{"compound": "YSr2Tl3O8", "space_group": "P21/m", "system": "partner: Pt(111)", "method": "r2SCAN meta-GGA", "adhesion work on the Pt(111) surface (r2SCAN meta-GGA) [J m-2]": 1.89, "r2SCAN wetting ratio with Pt(111)": 0.55, "r²SCAN-calculated excess energy per unit area of the interface with Pt(111) [J m-2]": 0.80}
{"compound": "GaSr2SbO6", "space_group": "I4/m", "system": "partner: Pt(111)", "method": "r2SCAN meta-GGA", "adhesion work on the Pt(111) surface (r2SCAN meta-GGA) [J m-2]": 1.11, "r2SCAN wetting ratio with Pt(111)": 0.33, "r²SCAN-calculated excess energy per unit area of the interface with Pt(111) [J m-2]": 1.98}